{"compound": "MoBr2_ads + H_ads → MoBr_ads + HBr_ads on Mo2N(001) (β phase, Mo/N-terminated)", "method": "RPBE//rev-vdW-DF2", "remark": "the program warned about an electronic state; only an estimate, as no saddle converged", "activation barrier from the separately adsorbed reactants [eV]": 2.56}
{"compound": "ligand-transfer intermediate in the gas-phase reaction Ta(CH3)3Cl2 + AlH3 → TaH(CH3)3Cl + AlH2Cl", "system": "singlet, with both the old and the new bonds", "method": "ωB97X-D3(BJ)", "entropy at 298 K and 1 bar relative to the separated reactants [J/(mol K)]": -157.2, "Ta-Al distance (additional bond between the two reactants) [Å]": 3.09, "Ta-Al Mayer bond order (additional bond between the two reactants)": 0.23, "total Hirshfeld charge on the first reactant's atoms [e]": 0.07}
{"compound": "the gas-phase dissociative electron attachment e⁻ + AlCl(NCO) → Al(NCO) + Cl⁻", "method": "PBE0-D3(BJ)//ωB97X-D3(BJ)", "remark": "not checked against measurements", "thermochemical threshold energy at 0 K [eV]": -0.35}
{"compound": "CuAu-I ordered InGaAs2", "system": "diffusion of interstitial C, an ordered alloy, path: the lowest for long-range travel within one plane, charge +2", "method": "HSE06", "remark": "not checked against measurements", "migration barrier [eV]": 1.05}
{"compound": "Nb2O5 (amorphous)", "system": "one He atom, at one cell's lowest site, centred 2.77 Å from the nearest atom of the undisturbed glass, closest contact He to O 2.80 Å, at rest", "method": "r2SCAN+rVV10", "remark": "a learned potential made the glass", "harmonic wavenumber of the guest with the glass held still (highest mode) [cm-1]": 190, "harmonic wavenumber of the guest with the glass held still (2nd highest mode) [cm-1]": 150, "harmonic wavenumber of the guest with the glass held still (3rd highest mode) [cm-1]": 110}
{"compound": "Ru", "space_group": "No. 194", "system": "freestanding 0.64 nm thick membrane with (0001) surface orientation, made, 3 atomic layers, with 7.9 N atoms/nm² adsorbed in an ordered layer on the top face", "method": "r2SCAN", "remark": "this method missed its lab check on elements' work functions", "work function (mean of the top and bottom faces) [eV]": 5.47}
{"compound": "GaN", "system": "F-H pair (F_i–H_i), charge +1, spin 1/2, about C1 symmetry, nucleus: Ga with 4 N at 1.90 to 1.94 Å, 1.9 Å from the atom with the most spin", "method": "r2SCAN on HSE06 geometries", "remark": "a lower, rearranged state exists; the isotropic part lacks core polarization; in a test radical the isotropic part was over 25% off the all-electron value", "isotropic ⁶⁹Ga hyperfine coupling a [MHz]": -85.6, "axial ⁶⁹Ga hyperfine coupling b (A∥ = a + 2b) [MHz]": 3.39}
{"compound": "interstitial hydrogen in amorphous indium gallium zinc oxide (In:Ga:Zn = 1:2:1)", "system": "mean over O sites bonded to 2 In + 2 Ga", "method": "r2SCAN", "remark": "a learned potential made the glass; not checked against measurements", "energy relative to the average O site (charge +1) [eV]": 0.24}
{"compound": "gas-phase reaction ZnCl2(py) → ZnCl2 + pyridine", "system": "py: pyridine", "method": "a collision-limit estimate on r2SCAN-D4//PBE0-D3(BJ)", "remark": "not checked against measurements", "log10 of an upper bound on the high-pressure rate constant in s⁻¹ (200 °C)": 5.4, "log10 of an upper bound on the high-pressure rate constant in s⁻¹ (300 °C)": 7.5, "log10 of an upper bound on the high-pressure rate constant in s⁻¹ (400 °C)": 9.0}
{"compound": "bare α-Al2O3(0001)", "system": "surface O atom (bonded to 3 Al, and to Ta of the adsorbate; level with the adsorbate-free surface's top heavy atom; one of 3 alike) beside intact adsorbed TaCl5, coverage 0.73 per nm²", "method": "r2SCAN on r2SCAN+rVV10 geometries", "Bader charge of O (ground state) [e]": -1.54, "Bader charge of O (with the core hole, counting its charge) [e]": -0.93, "range of the initial-state O 1s shifts over the like atoms (highest less lowest) [eV]": 0.53}
{"compound": "AlMe2(OiPr) adsorbed on bare Ge(100), with buckled dimers (p(2×2))", "system": "coverage 0.78 per nm², intact", "method": "rev-vdW-DF2//r2SCAN+rVV10", "remark": "the same calculation in r2SCAN+rVV10 missed its lab check; counts from the monomer, though the vapour can be largely dimers", "adsorption energy (negative if bound) [eV]": -1.65}
{"compound": "gas-phase reaction Te(nPr)2 → Te(nPr) + nPr", "method": "a collision-limit estimate on ωB97M(2)//PBE0-D3(BJ)", "remark": "not checked against measurements", "log10 of an upper bound on the high-pressure rate constant in s⁻¹ (200 °C)": -4.6, "log10 of an upper bound on the high-pressure rate constant in s⁻¹ (300 °C)": -0.2, "log10 of an upper bound on the high-pressure rate constant in s⁻¹ (400 °C)": 2.9}
{"compound": "amorphous GaZnO_x (Ga/Zn = 1/5)", "system": "Zn atom (bonded to 4 O; 3.98 Å from the defect) at an O vacancy (charge 0; the missing O was bonded to 4 Zn; nearest metals Zn at 1.5 Å, Zn at 1.6 Å, Zn at 2.3 Å, Zn at 2.4 Å and Zn at 3.6 Å)", "method": "r2SCAN", "remark": "such values missed their lab check; a learned potential made the glass", "quadrupole coupling C_Q of ⁶⁷Zn [MHz]": 29.0, "field-gradient asymmetry η": 0.28}
{"compound": "α-cristobalite SiO2 (101) with silanol number α_OH = 4.9 nm⁻² (single silanols)", "system": "C atom (in C8H21HfN2O2; bonded to 2 H, N and C; one of 2 alike) of the adsorbed product of the step O-Hf(NEtMe)3* + glycol → O-Hf(NEtMe)2(OCH2CH2OH)* + HNEtMe (earlier: Hf(NEtMe)4 binds at O-H and loses NEtMe as HNEtMe), coverage 0.61 per nm²", "method": "r2SCAN+rVV10", "remark": "the product may have lower forms", "bond length C-H [Å]": 1.10, "bond length C-N [Å]": 1.46, "bond length C-C [Å]": 1.52, "height above the adsorbate-free surface's top heavy atom [Å]": 2.1}
{"compound": "conversion of adsorbed Al(C2H5)2 and adsorbed RhCl3 into adsorbed Al(C2H5)2Cl and adsorbed RhCl2 on Al/Rh-terminated RhAl(110)", "method": "harmonic transition-state theory on rev-vdW-DF2", "remark": "this method missed its lab check on barriers; no saddle, as the path falls straight to the products", "log10 of the backward rate constant in s⁻¹ (300 °C, per site at unit coverages)": 5.2}
{"compound": "IrAl", "space_group": "No. 221", "system": "free-standing [110] NW (diameter 1.21 nm), 36 atoms per repeat, as Al18Ir18", "method": "r2SCAN", "remark": "this method missed its lab check on elements' work functions; magnetic here, unlike the bulk, perhaps spuriously", "work function [eV]": 4.54}
{"compound": "CaPdPb", "space_group": "No. 189", "system": "r2SCAN structure", "method": "HSE06 + Boltzmann transport with a constant relaxation time", "remark": "the same calculation in r2SCAN missed its lab check on Hall coefficients for a constant mean free path", "ordinary weak-field Hall coefficient at 295 K (negative if electron-like) (field along a) [×10⁻¹⁰ m³/C]": 3.69, "ordinary weak-field Hall coefficient at 295 K (negative if electron-like) (field along c) [×10⁻¹⁰ m³/C]": 11.7, "ordinary weak-field Hall coefficient at 295 K (negative if electron-like) (averaged over directions) [×10⁻¹⁰ m³/C]": 6.34}
{"compound": "amorphous InGaO_x (In/Ga = 3/1)", "system": "In atom (bonded to 6 O; 2.46 Å from the defect) at interstitial H (charge -1; as H on metal; nearest metals In at 1.8 Å, In at 2.2 Å, In at 2.5 Å, In at 3.0 Å and In at 3.1 Å)", "method": "HSE06 on r2SCAN geometries", "remark": "such values missed their lab check, which had only other elements; a learned potential made the glass; usually not the lowest form at this charge", "quadrupole coupling C_Q of ¹¹⁵In [MHz]": -198}
{"compound": "Mg-doped monoclinic Hf0.5Zr0.5O2 (P21/c) with Mg on 3.12% of cation sites and charge-compensating vacancies on 1.56% of O sites", "system": "clamped to the polar phase's (111) plane at -2% biaxial strain, in its own lowest orientation, one quasi-random Zr16Hf15MgO63 cell", "method": "r2SCAN+rVV10", "remark": "not checked against measurements; the monoclinic phase is strongly distorted", "energy relative to the polar Pca21 film [meV per formula unit]": 11.4}
{"compound": "amorphous phase of In-Ga-Zn-O with 4:2:3 cation stoichiometry", "system": "In atom (neighbours O at 2.01, 2.07, 2.08 and 2.58 Å; H at 1.89 Å; nearest metal Ga at 3.07 Å; 1.89 Å from the defect) at an O vacancy holding one H (charge +1; as H on metal; the missing O was bonded to 2 In and 2 Zn; nearest metals In at 2.0 Å, Zn at 2.2 Å, In at 2.3 Å, Zn at 2.6 Å and In at 3.4 Å)", "method": "LAK ΔSCF on r2SCAN geometries", "remark": "not checked against measurements; a learned potential made the glass; without the cell's charged background, about 0.2 eV higher per unit of positive charge", "core-level In 3d binding-energy shift (relative to its element's mean in the defect-free film) [eV]": 0.46}
{"compound": "amorphous phase of In-Ga-Zn-O with 1:3:2 cation stoichiometry", "system": "O atom (bonded to 1 Ga and 2 Zn at 1.81 to 1.88 Å), defect-free, quenched sample 4", "method": "LAK on r2SCAN geometries", "remark": "such values missed their lab check; a learned potential made the glass", "quadrupole coupling C_Q of ¹⁷O [MHz]": 4.55}
{"compound": "diamond cubic Si", "space_group": "Fd-3m", "system": "In on Si's site next to interstitial C, in its lowest form at each charge", "method": "HSE06", "change in formation energy at a hydrostatic volume change of -1.5% (charge -1, Fermi level at the valence band top) [meV]": 167, "change in formation energy at a hydrostatic volume change of +1.5% (charge -1, Fermi level at the valence band top) [meV]": -166, "change in formation energy at -2% biaxial strain in the (001) plane in the most favourable orientation (charge -1, Fermi level at the valence band top) [meV]": -188, "change in formation energy at +2% biaxial strain in the (001) plane in the most favourable orientation (charge -1, Fermi level at the valence band top) [meV]": -636, "change in formation energy at -1% strain under uniaxial stress along [110] in the most favourable orientation (charge -1, Fermi level at the valence band top) [meV]": -150, "change in formation energy at +1% strain under uniaxial stress along [110] in the most favourable orientation (charge -1, Fermi level at the valence band top) [meV]": -191}
{"compound": "an adlayer of CH3O on Ni/Si-terminated NiSi(010) (axes b < a < c)", "system": "1.16 nm² cell", "method": "rev-vdW-DF2", "remark": "not checked against measurements; the surface itself rearranges", "mean formation energy per adsorbate (8.7 per nm², against CH4(g), H2O(g) and H2(g)) [eV]": 0.15, "mean formation energy per adsorbate (9.5 per nm², against CH4(g), H2O(g) and H2(g)) [eV]": 0.30}
{"compound": "amorphous HfO2 with 6.7 F per nm²", "system": "reaction Hf* + 4 F* + 4 Hhfac(g) → Hf vacancy + Hf(hfac)4(g) + 4 HF(g) at a top Hf atom (originally bonded to 5 F and 1 O), 1.19 nm² cell", "method": "r2SCAN+rVV10", "remark": "this method missed its lab check on which materials etch; one patch of a glass that a learned potential made; the surface is metastable, as it has a lower form", "overall reaction energy per atom removed [eV]": 3.59}
{"compound": "breaking of the Ge-Si bond in a cluster model of SiGe, GeH(GeH3)(SiH3)-SiH3, on reaction with HF in the aqueous phase", "system": "3 further explicit waters, etchant at 1 mol/L, direct path with no adduct", "method": "ωB97M-V/C-PCM//B3LYP-D4", "remark": "this method missed its lab check", "Gibbs energy of the reactant complex relative to the separated reactants (25 °C) [kJ/mol]": 43.8, "Gibbs energy of the transition state relative to the separated reactants (Ge-F forms, Ge-Si breaks and 3 H transfers, 25 °C) [kJ/mol]": 191.8, "Gibbs energy of the product complex relative to the separated reactants (25 °C) [kJ/mol]": 45.9}
{"compound": "isolated system of one neutral beryllium atom and one neutral lutetium atom", "system": "lowest electronic state found, spin-unrestricted", "method": "scalar-relativistic r2SCAN", "expectation value of S² (1.6 Å apart)": 0.90, "expectation value of S² (1.8 Å apart)": 3.76, "expectation value of S² (2 Å apart)": 3.77, "expectation value of S² (2.2 Å apart)": 3.78, "expectation value of S² (2.4 Å apart)": 1.33}
{"compound": "three-step thermal ALD of CoSi with Co(CO)3(NO), SiH4 and H2 pulses, in that order, on CoSi(100) with mixed Co–Si termination", "system": "doses: 10 Pa for 2 s then 100 Pa for 10 s then 100 Pa for 10 s, with 5 s purges", "method": "a mean-field microkinetic model on optB88-vdW//rev-vdW-DF2 (worse than guessing on published processes)", "remark": "this model missed its lab check; growth from the precursor alone may be false; the model has no sink for the precursor's carbon, so any that stays limits growth; saturation is unsure, as dense layers rebuild the surface; no growth of CoSi, with solid Si3N4 favoured; that may be false, as this functional puts deposition too far uphill", "net Co growth per cycle (100 °C) [atoms/nm²]": 0.00, "net Si growth per cycle (100 °C) [atoms/nm²]": 0.00}
{"compound": "Sn-doped rutile TiO2 (1 Sn replacing Ti in 8 formula units)", "system": "(110) film clamped to the lattice of IrO2, space group P1, the ideal rutile cell's axes a ≤ b", "method": "r2SCAN+rVV10", "remark": "not checked against measurements", "lattice constant a [Å]": 4.502, "lattice constant b [Å]": 4.502, "lattice constant c [Å]": 3.161, "volume per formula unit [Å³]": 32.03, "largest deviation of a cell angle from 90° [degrees]": 0.6}
{"compound": "substitutional N at the O site in low-density amorphous InGaZnO4 (ρ = 4.75 g/cm³)", "system": "at an O site originally bonded to Ga at 1.84 Å, In at 2.04 Å, In at 2.11 Å, Fermi level at the conduction band minimum, against ½N2 and ½O2", "method": "r2SCAN", "remark": "a learned potential made the glass; not checked against measurements, and a related check on crystals missed; one site in one model; the holes would rather be in the valence band", "formation energy (charge +1) [eV]": 6.27}
{"compound": "fcc Cu(111) substrate with a thin melt-and-quench Si3N4 coating", "system": "layer of 47 atoms per nm², mean of 2 samples, 89 Å² surface cell", "method": "r2SCAN", "remark": "a learned potential made the layer", "mean Cu-N bond length between added atoms and the substrate [Å]": 2.06, "mean Cu-Si bond length between added atoms and the substrate [Å]": 2.56}
{"compound": "Si42C10O64 model of amorphous silicon oxycarbide containing 9 at.% carbon and no hydrogen", "system": "reaction Si-O + NH3 → Si-NH2 + H-O of one molecule with one Si-O bond, at one 1.67 Å bond picked for a low transition state, with the attacked Si bonded to 4 O, and the leaving O to 2 Si at an angle of 158° to the bond", "method": "r2SCAN+rVV10", "remark": "barely checked against measurements; the glass is a bond-switching model; probably about 0.2 eV too low, to judge by coupled cluster on molecules", "transition-state energy (relative to the free gas and the empty glass) [eV]": -0.41}
{"compound": "cyclo[CH2CH2CH2CH2CH2CH2](ads) → cyclo[CH2CH2CH2CH2CH2CH](ads) + H(ads) over Si-terminated Mo5Si3 (110)", "method": "harmonic transition-state theory on RPBE//rev-vdW-DF2", "remark": "no saddle was found on the path; the reactant is unbound in this method, so this means little", "log10 of the forward rate constant in s⁻¹ (200 °C)": -0.7, "log10 of the forward rate constant in s⁻¹ (300 °C)": 1.6, "log10 of the forward rate constant in s⁻¹ (400 °C)": 3.2}